Calculated properties

InZr2YN (P4/mmm)
functional: r²SCAN
Vzz(Y): -9.60 ×10²¹ V/m²
asymmetry parameter of the electric field gradient at Y: 0.00
Vzz(Zr): -18.2 ×10²¹ V/m²
asymmetry parameter of the electric field gradient at Zr: 0.33
magnitude of the Zr quadrupole coupling constant: 77.4 MHz
highest nuclear quadrupole resonance frequency of zirconium: 22.7 MHz